According to r²SCAN, an In atom (bonded to 4 O; 3.07 Å from the defect) at an O vacancy holding one H (charge +1; as H on metal; the missing O was bonded to 2 In, 1 Ga and 1 Zn; nearest metals Ga at 1.8 Å, Zn at 2.0 Å, In at 2.5 Å, In at 3.1 Å and In at 3.7 Å) in low-density non-crystalline InGaZnO4 (mass density 5.24 g/cm³) (remark: such values missed their lab check, which had only other elements; a learned potential made the glass) has a ¹¹⁵In NQCC (C_Q) of -177 MHz and an asymmetry parameter of the nuclear quadrupole interaction of 0.89.

According to LAK on r2SCAN geometries, an In atom (bonded to 5 O at 2.08 to 2.31 Å) in In2O3 in the amorphous phase (pristine structure from quench run 3) (remark: such values missed their lab check, which had only other elements; a learned potential made the glass) has a ¹¹⁵In NQCC (C_Q) of -225 MHz.

According to r2SCAN with semicore states, an In atom (bonded to 6 O at 2.12 to 2.28 Å) in amorphous phase of In-Ga-Zn-O with 1:1:2 cation stoichiometry (pristine structure from quench run 2) (remark: such values missed their lab check, which had only other elements; a learned potential made the glass; the sign means little, as η is near 1) has a ¹¹⁵In NQCC (C_Q) of 150 MHz.

At the LAK on r2SCAN geometries level, an In atom (bonded to 5 O; to 6 O without the defect; 2.40 Å from the defect) at an O vacancy (charge +2; the missing O was bonded to 3 In; nearest metals In at 2.4 Å, In at 2.6 Å, In at 2.9 Å, In at 2.9 Å and Zn at 3.2 Å) in amorphous phase of In-Ga-Zn-O with 10:1:1 cation stoichiometry (remark: such values missed their lab check, which had only other elements; a learned potential made the glass) shows a ¹¹⁵In NQCC (C_Q) of -183 MHz.

According to HSE06 on r2SCAN geometries, an In atom (with a share of the trapped electrons; neighbours O at 2.10, 2.15, 2.18 and 2.33 Å; nearest metal In at 3.04 Å; 5.82 Å from the defect) at interstitial H (charge -1; as a hydroxyl; nearest metals Ga at 2.4 Å, In at 2.6 Å, In at 2.7 Å, In at 2.8 Å and In at 3.2 Å) in amorphous phase of In-Ga-Zn-O with 4:1:1 cation stoichiometry (remark: such values missed their lab check, which had only other elements; a learned potential made the glass; metals trap two of the electrons, and in HSE06 such forms are almost never as stable as charge +1; includes a lasting rearrangement of the glass) has a ¹¹⁵In NQCC (C_Q) of 290 MHz and an asymmetry parameter of the nuclear quadrupole interaction of 0.28.

At the HSE06 on r2SCAN geometries level, an In atom (bonded to 5 O and 1 H; to 6 O without the defect; 1.94 Å from the defect) at an O vacancy holding two H (charge 0; as two H on metals; the missing O was bonded to 1 In and 2 Ga; nearest metals Ga at 1.9 Å, Ga at 2.0 Å, In at 2.3 Å, In at 3.2 Å and Ga at 3.2 Å) in amorphous In-Ga oxide (In:Ga = 3:1) (remark: such values missed their lab check, which had only other elements; a learned potential made the glass) shows a ¹¹⁵In NQCC (C_Q) of -179 MHz.

At the r²SCAN level, an In atom (bonded to 5 O; 2.59 Å from the defect) at an O vacancy holding one H (charge +1; as H on metal; the missing O was bonded to 2 In and 1 Ga; nearest metals Ga at 1.6 Å, In at 2.2 Å, In at 2.6 Å, In at 3.2 Å and In at 3.6 Å) in amorphous phase of In-Ga-Zn-O with 3:1:1 cation stoichiometry (remark: such values missed their lab check, which had only other elements; a learned potential made the glass) shows a ¹¹⁵In NQCC (C_Q) of 334 MHz and an asymmetry parameter of the nuclear quadrupole interaction of 0.12.

At the LAK on r2SCAN geometries level, an In atom (bonded to 6 O; 2.65 Å from the defect) at interstitial H (charge +1; as a hydroxyl; nearest metals In at 2.6 Å, In at 2.7 Å, Ga at 2.9 Å, In at 3.0 Å and Ga at 3.1 Å) in amorphous phase of In-Ga-Zn-O with 3:1:2 cation stoichiometry (remark: such values missed their lab check, which had only other elements; a learned potential made the glass) shows a ¹¹⁵In NQCC (C_Q) of -95 MHz.